TiPtGe(100) covered by Pd(100); r2SCAN+rVV10 with HSE06 band edges (remark: this method failed a lab check: a barrier's change between two metals on one substrate); Ec − EF at the interface 1.11 eV; EF − Ev at the interface 0.39 eV
3C-SiC(110) with a Zr₂Cu overlayer; r2SCAN with HSE06 band edges (remark: this method failed its lab check); Ec − EF at the interface 0.53 eV; EF − Ev at the interface 1.69 eV
Ce(001) bonded to SiC(110) (zinc blende type); r2SCAN+rVV10; interface spacing 2.07 Å
PbF₂(110) covered by NiAl(110); r2SCAN+rVV10 with HSE06 band edges (remark: this method failed a lab check: a barrier's change between two metals on one substrate); EF − Ev at the interface 3.86 eV
1L arsenene/ZrSiSe interface; r2SCAN+rVV10; unrelaxed work of separation W_sep 0.261 J/m^2; interface distance d 3.409 Å; work function Φ of the contact 4.888 eV; change in E_vac after adding the 2D layer 0.065 eV
6H-SiC(0001̄) with a TiPt₈ overlayer; r2SCAN; interfacial energy σ 0.16 J/m^2
Pnma LaGaO3(110) on C2/c Nb2O5(100); r2SCAN+rVV10; interfacial work of separation 1.61 J/m^2; shortest nearest-neighbor distance across the interface 2.11 Å; interfacial dipole -2.12 eV
film of PdSe(001) on MgSiAs₂(001); r2SCAN+rVV10 with HSE06 band edges; valence band offset Ev(PdSe) − Ev(MgSiAs₂) 0.12 eV; conduction band offset Ec(PdSe) − Ec(MgSiAs₂) -0.73 eV